Computed values

| formula | space group | case | method | remark | result |
|---|---|---|---|---|---|
| rhombohedral Al1 In5 N4 P2 | R3 | - | DFT-r2SCAN | - | density of states within about 0.4 eV of the Fermi level 0.088 states/eV per atom |
| hexagonal Ni8AgAu3 intermetallic | P-6m2 | at the lattice parameters of Ni8AgIn3 | DFT-PBEsol | - | density of states within about 0.4 eV of the Fermi level 1.710 states/eV per atom; spin polarisation near the Fermi level -52.03 %; largest spin moment on one atom 0.497 μB |
| monoclinic Ag5 Se1 Te2 | C2/c | +1.2% (001) biaxial strain | DFT (LDA) | doubtful: the average over energy may be far from the value at the Fermi level itself, and can even change the other way | density of states within about 0.4 eV of the Fermi level 0.386 states/eV per atom |
| monoclinic tantalum niobium cobalt phosphide (TaNb3Co4P4) | Pm | - | MGGAC | - | density of states within about 0.4 eV of the Fermi level 0.674 states/eV per atom |